{"compound": "WMo2Si6(001) surface", "space_group": "No. 21", "system": "13.2 Å thin film", "method": "r²SCAN", "workfunction [eV]": 4.14}
{"compound": "ordered BiBr1.5Cl1.5", "system": "2D sheet", "method": "HSE06@PBE", "remark": "doubtful", "CBM depth below vacuum [eV]": 4.06}
{"compound": "YLuSc2O6", "space_group": "R3", "method": "GGA-PBEsol", "bulk modulus K [GPa]": 137}
{"compound": "AgCuIn4(110) surface", "space_group": "No. 67", "system": "7.0 Å thin film", "method": "optB88-vdW", "remark": "doubtful", "average DOS within approximately ±0.2 eV of the Fermi level [states/eV per atom]": 0.399}